## α-cristobalite SiO2(101) surface with 4.9 single silanol groups per nm², band of the rock of CH3 bonded to C (mixed with the Si-O stretch of O bonded to Mo and Si; Mo-O stretch of O bonded to Mo and Si; the lower in wavenumber of 2 such; one mode per cell) at the reacting site after the step O-MoCl4* + AlEt3 → O-MoEtCl3* + AlEt2Cl (earlier: MoCl5 binds at O-H and loses Cl as HCl), 1.6 nm² cell
rev-vdW-DF2 results
remark: not checked against measurements; the product may have lower forms
infrared band strength per cell for out-of-plane polarisation: 200 km/mol